Calculated properties

Within rev-vdW-DF2, SiBrCl adsorbed on Si-terminated hexagonal MoSi2(10-11) (remark: some starts fell apart, so it may be short-lived) is found to have a shortest bond from adsorbate Si to surface Si of 2.42 Å, a shortest bond from adsorbate Si to surface Mo of 2.50 Å, a Cl-Si bond length within the adsorbate of 2.09 Å and a Si-Br bond length within the adsorbate of 2.28 Å.
Within rev-vdW-DF2, SiH3SiHSiH3 adsorbed on Si-terminated C54-TiSi2(111) is found to have a shortest bond from adsorbate Si to surface Si of 2.62 Å, a shortest bond from adsorbate Si to surface Ti of 2.78 Å, a longest Si-H bond length within the adsorbate of 1.51 Å and a Si-Si bond length within the adsorbate of 2.37 Å.
Within rev-vdW-DF2, SiHOCH$_3$/TaSi$_2$(10$\bar{1}$2) (Si-terminated) (remark: the surface itself rearranges) is found to have a shortest bond from adsorbate Si to surface Si of 2.47 Å, a shortest bond from adsorbate Si to surface Ta of 2.58 Å, a shortest bond from adsorbate H to surface Ta of 1.95 Å, a C-H bond length within the adsorbate of 1.10 Å, a C-O bond length within the adsorbate of 1.43 Å and a O-Si bond length within the adsorbate of 1.65 Å.
Within rev-vdW-DF2, SiH2I adsorbed on Ni/Si-terminated NiSi(111) is found to have a shortest bond from adsorbate Si to surface Si of 2.35 Å, a Si-H bond length within the adsorbate of 1.49 Å and a Si-I bond length within the adsorbate of 2.50 Å.